Q: What does PBEsol+DMFT give for a (11-20) slab of GaCr2C in R-3m, rhombohedral (film 7.1 angstroms in thickness)?
A: The largest lasting moment of a d shell in the paramagnet is 2.571 μB and the largest instantaneous moment of a d shell is 3.047 μB.

Q: What does HSE06 give for a (001) slab of AgLaCaTe3 in P21/m, monoclinic (film 9.5 angstroms in thickness)?
A: The electron affinity is 3.82 eV.

Q: What does PBEsol give for La4CaTe5 in I4/m, tetragonal?
A: The density of states within about 0.4 eV of the Fermi level is 0.601 states/eV per atom.

Q: What does HSE06 give for In substituting for Hf (site 1 of 3) in Hf3SnO8 in P2 (1 in 6)?
A: The net spin moment of the cell is 1 μB and the largest spin moment on one atom is 0.315 μB.

Task: estimate the r2SCAN result for a (110) slab of RhLaCa2 in Cmcm, orthorhombic (film 3.7 angstroms in thickness).
Answer: surface energy 0.75 J/m2

Task: estimate the HSE06 result for the (110) surface of Sr4Mg3Al in P4/mmm (11.4 Å film).
Answer: work function 2.69 eV

Task: estimate the r2SCAN result for Cu4C4N4Se3S in Cm.
Answer: formation energy 0.18 eV/atom

Task: estimate the optPBE-vdW result for a zinc-for-gallium substitution (ZnGa) (next to 1 In, 1 S and 2 Se) in a sheet of Ga3InSe3S (1 out of 12) (remark: doubtful).
Answer: ionization energy 5.74 eV

Task: estimate the PBEsol result for a (10-10) slab of Ga3PdLa3Ge2 in P-62m, hexagonal (film 6.3 angstroms in thickness).
Answer: surface energy 0.99 J/m2

Task: estimate the HSE12s result for Nb substituting for Zr (next to 2 C and 4 N) in HfZrCN in P4mm (1 in 12).
Answer: density of states within about 0.4 eV of the Fermi level 0.191 states/eV per atom

Q: What does EAM (force field) give for a (100) slab of Pt3W in Pmmn, orthorhombic (film 6.8 angstroms in thickness)?
A: The surface energy is 1.99 J/m2.

Q: What does r2SCAN give for a neutral Ga vacancy (site 2 of 5) in Ba2InGa7 in P-4m2 (30-atom cell, from the pure elements) (remark: doubtful)?
A: The formation energy is 0.71 eV.

Task: estimate the PET-OMAD-S (machine-learned potential) result for a (110) slab of NaH3ZnO3 in P42bc, tetragonal (film 7.6 angstroms in thickness).
Answer: surface energy 0.70 J/m2

As measured, SnSe2 (phase not stated) has a band gap of 1.0 eV (single crystal, indirect).
Q: What does LDA give for SnSe2 in C2/m?
A: The calculated band gap is 0.48 eV.

Q: What does r2SCAN give for a (010) slab of CrSnAgSe3 in Cmcm, orthorhombic (film 21.5 angstroms in thickness)?
A: The work function is 4.72 eV.

Task: estimate the r2SCAN+SOC result for a tin-for-hafnium substitution (SnHf) in HfB2 in P-3m1, trigonal (1 out of 18).
Answer: density of states within about 0.4 eV of the Fermi level 0.110 states/eV per atom